Calculated properties

the gas-phase reaction Ti(OMe)4(NH2Me) → Ti(OMe)4 + MeNH2 by PBE0-D3(BJ) → R(Ti-N_LG) in the reactant, LG = leaving group 2.287 Å, Σ(Wiberg-Mayer bond orders) to the leaving ligand 0.28, relaxed bond stiffness (inverse compliance) of the bond being cleaved 80 N/m, Q_Bader(L), L = leaving ligand, reactant geometry 0.09 e, De to unrelaxed fragments 101 kJ/mol
regular Si-N bond near the interface of Si3N4 on the polar faces of GaN, 1.1 Å into the amorphous Si3N4 from interface 2, the N face, (000-1), of GaN against Si3N4, total charge 0, reaction: Si-N + H2O → Si-OH + H-N by RPBE (remark: one path at one site in one model; the bonds that change differ from those named; an end point may not be fully relaxed; may include a change elsewhere in the stack; more than one step, with one saddle converged; not checked against measurements) → forward reaction barrier 1.69 eV
isolated neutral Rh–Ag atom pair, lowest electronic state found, relative to the separate atoms by scalar-relativistic Hartree-Fock (remark: not checked against measurements) → energy relative to the separated atoms at R = 2.4 Å 0.081 eV
a Ge vacancy near the interface of SiO2 on Si0.75Ge0.25(001) strained to Si, 6.3 Å into the Si0.75Ge0.25 from interface 1, at a site bonded to 1 Ge + 3 Si by hybrid DFT (HSE06) (remark: one site in one model) → net spin magnetic moment in charge state -2 0.00 Bohr magnetons, nearest Si–Si spacing across the vacancy for q = -2 2.68 Å
the gas-phase dissociation CH2NH2 → CH2=NH + H, parent molecule: aminomethyl radical by ωB97M-V//ωB97X-D3(BJ) (remark: not checked against measurements) → bond cleavage energy at 0 K 1.62 eV
Ba-doped SrTiO3 perovskite (4 Ba replacing Sr per 8 f.u.), one quasi-random cell, (001) film clamped to the lattice of SrRuO3, space group P42mc, pseudocubic axes a ≤ b, single domain at 0 K and fixed strain by r2SCAN+rVV10 with PBEsol's Born charges and ε∞ (remark: this method missed its lab check; for one orientation of the dopants; the cell is polar, so this may be a frozen ferroelectric's response; omits the quantum motion that keeps real SrTiO3 non-polar) → large-signal εr (E ⊥ film plane, ±1 MV/cm) 38.1, induced out-of-plane polarisation at a field of 1 MV/cm, in the stiffer sense 3.03 μC/cm², stored energy density U (E = 1 MV/cm, out of plane, stiffer polarity) 1.44 J/cm³
a-InZnO (In:Zn = 1:1), Zn atom (neighbours O at 1.96, 1.98, 1.98 and 2.04 Å; H at 1.71 Å; nearest metal Zn at 2.71 Å; 1.71 Å from the defect) at interstitial H (charge 0; as H on metal; nearest metals Zn at 1.7 Å, In at 2.1 Å, Zn at 2.4 Å, Zn at 2.9 Å and In at 3.0 Å) by LAK on r2SCAN geometries (remark: a learned potential made the glass; the structure isn't a minimum in HSE06; this form is never the stable one in HSE06) → s-channel spin population in the atom's projector augmented-wave sphere -0.013 electrons, np↑ − np↓ within the atomic PAW sphere -0.008 electrons, d contribution to the atomic spin moment inside the PAW sphere 0.093 electrons
B3 aluminum arsenide, germanium-for-aluminum substitution, charge +1, no free-carrier scattering, 1e20 defects/cm³ by PBEsol (partly with r2SCAN force constants) + T-matrix and Boltzmann transport (remark: the same calculation in r2SCAN missed its lab check on dopants that give free carriers; the defect's scattering is probably a little low) → ⟨τph-def⁻¹⟩ at 0.5 THz 0.0089 ns⁻¹, ⟨τph-def⁻¹⟩ at 1 THz 0.17 ns⁻¹, ⟨τph-def⁻¹⟩ at 1.5 THz 1.2 ns⁻¹, ⟨τph-def⁻¹⟩ at 2 THz 7.2 ns⁻¹, ⟨τph-def⁻¹⟩ at 3 THz 26 ns⁻¹, ⟨τph-def⁻¹⟩ at 4 THz 15 ns⁻¹